First-principles data

Crystal & Symmetry & System & Functional & Remark & Result \\
\hline
TiNbMo & Imma, #74 & - & OFR2 & - & calculated electronic band gap 0.00 eV \\
LuAuSTe & R$\bar{3}$m, #166 & - & HISS & - & calculated E$_{g}$ (direct) 0.884 eV \\
K2Li2HfTe4 & C222 & - & DFT (PBEsol) & - & ε(0) 10.7 \\
Hf$_{2}$GeN & P6$_{3}$/mmc, #194 & (0001)-plane biaxial strain: +2.4% & hybrid DFT (HSE06) & without LO-TO splitting & highest Γ-point phonon frequency 511 cm-1 \\